Calculated properties

## HfNb3N4 in R-3m, rhombohedral, under 6 GPa
AM05 results
density of states within about 0.2 eV of the Fermi level: 0.386 states/eV per atom

## NbReS2Te2 in P-6m2
rev-vdW-DF2 results
density of states within about 0.2 eV of the Fermi level: 1.023 states/eV per atom

## Ag3Pt in Pm-3m, cubic, (001) plane strained biaxially by +2.25%
GGA-PBE results
remark: doubtful
density of states within about 0.2 eV of the Fermi level: 0.271 states/eV per atom

## Y2PCl3 in P4/mmm, tetragonal, (100) plane strained biaxially by -3%
r²SCAN results
density of states within about 0.2 eV of the Fermi level: 0.162 states/eV per atom

## ordered In0.8Ga0.2Bi in R3m, rhombohedral, (0001) plane strained biaxially by +0.75%
GGA-PBE results
remark: doubtful
density of states within about 0.2 eV of the Fermi level: 0.137 states/eV per atom

## OsBC in P-6m2, hexagonal
LAK results
density of states within about 0.2 eV of the Fermi level: 0.617 states/eV per atom
mean Fermi velocity: 5.594 10⁵ m/s

## WTiTe4, 2D sheet
r²SCAN results
density of states within about 0.2 eV of the Fermi level: 0.722 states/eV per atom

## Ba4BiSb in I4mm, tetragonal, (001) plane strained biaxially by -2.4%
DFT-LDA results
density of states within about 0.2 eV of the Fermi level: 0.606 states/eV per atom
energy relative to the unstrained cell: 7.835 meV/atom
mean in-plane stress, positive in tension: -1.393 GPa

## HfTiSe2Te2, sheet, +1% biaxial strain in its plane
r²SCAN results
remark: doubtful
density of states within about 0.2 eV of the Fermi level: 0.209 states/eV per atom

## Fe in Im-3m, +1.6% biaxial strain in the (001) plane, other dimensions held
GGA-PBEsol results
density of states within about 0.2 eV of the Fermi level: 0.937 states/eV per atom
mean Fermi velocity: 4.220 10⁵ m/s
spin polarisation near the Fermi level: 44.21 %
largest spin moment on one atom: 2.109 μB
measured: unstrained Fe (Im-3m): ordered moment = 2.18 μB (for Fe, spin moment, 3d plus 4s, neutron diffraction)

## Sc2V2IrCu in P4/mmm, tetragonal
r²SCAN+rVV10 results
density of states within about 0.2 eV of the Fermi level: 0.690 states/eV per atom

## FeCoB2 in I-4m2
AM05 results
density of states within about 0.2 eV of the Fermi level: 0.576 states/eV per atom
spin polarisation near the Fermi level: -44.36 %
largest spin moment on one atom: 1.463 μB

## InB3N2P2 in P3m1
r²SCAN+rVV10 results
density of states within about 0.2 eV of the Fermi level: 0.170 states/eV per atom

## SbAl2PAs2 in I-4m2, tetragonal, under 2 GPa
revPBE results
density of states within about 0.2 eV of the Fermi level: 0.334 states/eV per atom

## ZrNb2CN2 in Immm, orthorhombic, lattice fixed to that of TaNb2CN2
GGA-PBE results
density of states within about 0.2 eV of the Fermi level: 0.396 states/eV per atom

## Zr2NbO6 in P-3m1, trigonal
GGA-PBEsol results
density of states within about 0.2 eV of the Fermi level: 0.665 states/eV per atom

## δ′-NbN in P63/mmc
rSCAN results
density of states within about 0.2 eV of the Fermi level: 0.191 states/eV per atom
mean Fermi velocity: 4.383 10⁵ m/s

## TaNb3Mo2C3 in P3m1, trigonal
GGA-PBEsol results
density of states within about 0.2 eV of the Fermi level: 0.405 states/eV per atom

## LaNi2 in Fd-3m, cubic, lattice fixed to that of HfNi2
GGA-PBEsol results
density of states within about 0.2 eV of the Fermi level: 0.606 states/eV per atom
largest spin moment on one atom: 0.000 μB

## CuO2 in P42/mnm
PBE+U results
density of states within about 0.2 eV of the Fermi level: 0.930 states/eV per atom

## InGe in F-43m, cubic, under 4 GPa
r²SCAN results
density of states within about 0.2 eV of the Fermi level: 0.609 states/eV per atom
mean Fermi velocity: 7.641 10⁵ m/s
elastic constant C11: 57.59 GPa
elastic constant C12: 67.58 GPa
elastic constant C44: -5.90 GPa

## AlB2-type zirconium boride, (0001) plane strained biaxially by -3.6%
GGA-PBEsol results
density of states within about 0.2 eV of the Fermi level: 0.092 states/eV per atom

## CuFeH4 in Cmmm
GGA-PBE results
density of states within about 0.2 eV of the Fermi level: 0.430 states/eV per atom
spin polarisation near the Fermi level: -63.34 %
largest spin moment on one atom: 1.808 μB

## RuNi2AgAl4 in R-3m, rhombohedral, (0001) plane strained biaxially by +3.6%
GGA-PBE results
density of states within about 0.2 eV of the Fermi level: 0.334 states/eV per atom
energy relative to the unstrained cell: 29.88 meV/atom
mean in-plane stress, positive in tension: 9.519 GPa